DFT-LDA run on an NbOI2-type monolayer of NbOBr2, at -4% biaxial strain, relaxed from a polar start (remark: not checked against measurements; it has no polar well) finished: lattice constant along the metal-oxygen chain axis = 3.661 Å, lattice constant along the halogen-bridged axis = 6.627 Å, thickness between its outer atomic planes = 4.19 Å, metal dimerization (long minus short metal-metal distance across the halogen bridges) = 0.808 Å, 2D stress along the metal-oxygen chain axis (positive if tensile) = -7.89 N/m, 2D stress along the halogen-bridged axis (positive if tensile) = -2.84 N/m
r²SCAN run on monolayer NbOCl2 (NbOI2 type), at +4% strain along the metal-oxygen chain axis with the other axis held, relaxed from a polar start (remark: not checked against measurements) finished: lattice constant along the metal-oxygen chain axis = 4.036 Å, lattice constant along the halogen-bridged axis = 6.712 Å, thickness between its outer atomic planes = 3.88 Å, metal dimerization (long minus short metal-metal distance across the halogen bridges) = 0.831 Å, in-plane 2D polarization = 245 pC/m, effective charge of a metal atom over its polar displacement = 8.4 e